Calculated properties

AM05 run on Rb2NaRhBr6 [P-3m1], neutral interstitial fluorine atom (F_i), 30 atoms per supercell (remark: doubtful: a missing or small moment may come from starting with too little spin, or none) finished: net spin moment of the cell = 0.001 μB, largest spin moment on one atom = 0.001 μB
GGA-PBEsol run on BaAlSnH, (11-20) film, about 11 Å thick (on the ordered crystal's own axes), with F for the outermost H finished: calculated smallest direct gap = 0.506 eV
MACE-MPA-0 (machine-learned potential) run on Mo5Pt4 [I4/mmm], neutral Mo vacancy (next to 6 Mo and 6 Pt), 27-atom cell, Mo-rich finished: formation energy = 1.95 eV
r2SCAN+rVV10 run on chalcopyrite CdGeAs2 finished: calculated gap between filled and empty levels = 0.164 eV
LDA run on LiLuTe2 [P-3m1], (11-20) facet, film 4.2 angstroms in thickness finished: ionization energy = 5.87 eV
vdW-DF-C09 run on AuAg2S2 [I4/mmm], (101) facet, film 10.8 angstroms in thickness finished: work function = 5.45 eV
GGA-PBEsol run on Co2Ni2GeSi3 [Fmm2] finished: lowest optical phonon at the zone centre (negative if imaginary) = 75.65 cm⁻¹
GGA-PBEsol run on UAl4 [Imma], (100) facet, film 6.5 angstroms in thickness (remark: not the ground state) finished: work function = 3.76 eV